Simulation summary

Within r²SCAN+rVV10, the reaction [C4H9S]* + SiH2I2 → I* + [C4H9S]SiH2I at a full inhibitor layer of butanethiol (bound by BuSH → C4H9S* + ½ H2; 5.6 per nm²) on bare TiN(100) surface (1.78 nm² supercell) (remark: not checked against measurements; other bonds change too; the reference layer relaxed to a lower form) is found to have a ΔEr for forming the adsorbed products from the non-interacting reactants of 0.10 eV and a reaction energy including product desorption, relative to the separated reactants of 0.61 eV.
Within optB88-vdW//rev-vdW-DF2, the surface reaction C2H2_ads → CHC_ads + H_ads on CoAl(110), Al/Co termination (remark: not checked against measurements) is found to have a surface reaction energy ΔE, each adsorbate in its own cell of 0.25 eV.